PET-MAD-S 1.6 (machine-learned potential) run on Zr2VN (Immm) finished: atomic volume = 16 A^3/atom
Stillinger-Weber (force field) run on Cd4Zn3S5Te2 (R3m), -1% biaxial strain in the (0001) plane (remark: without LO-TO splitting) finished: maximum zone-center phonon frequency (no LO-TO splitting) = 437 cm⁻¹
r²SCAN run on Ca2Pt2Ga (Immm) finished: bulk resistivity at room temperature = 19 micro-ohm cm
r²SCAN+D3(BJ) run on In2Al3N5 (R3m), +2% biaxial strain in the (0001) plane finished: static dielectric constant κ = 10
r²SCAN run on Sc2RuNi (P4/mmm), at 10 GPa finished: atomic volume = 15 A^3/atom
SevenNet-l3i5 (machine-learned potential) run on titanium vanadium carbide (TiV2C2) (Immm, No. 71) finished: enthalpy of formation = -0.7 eV atom⁻¹
GGA-PBEsol run on yttrium indium aluminum nitride (YInAl2N4) (I-4, No. 82) finished: static dielectric constant κ = 11
MS0 run on C40 vanadium disilicide, -1% biaxial strain parallel to (11-20) finished: calculated band gap = 0.0 eV; vs expt.: unstrained VSi2 (P6222): band gap 0 eV (a metal, no gap)
r²SCAN run on Cs2KRbPt2C4 (Cm, No. 8), -2% biaxial strain parallel to (010) (remark: without LO-TO splitting) finished: maximum zone-center phonon frequency (no LO-TO splitting) = 1908 cm⁻¹
r²SCAN run on BaSi6N8O (Imm2, No. 44), (001) plane strained biaxially by -3.6%, remaining dimensions unchanged finished: average nearest-neighbor distance = 1.721 Å, shortest Ba–neighbor distance in the first coordination shell = 2.773 Å, distance from barium to the furthest atom in its first coordination sphere = 2.773 Å
r²SCAN run on Au7Cu intermetallic (Fm-3m, No. 225) finished: minimum optical phonon frequency ω_min at the Γ point (imaginary modes negative) = 36.03 cm⁻¹
r²SCAN run on CsRbCaThSe4 (P2/m, No. 10) finished: static dielectric constant κ = 10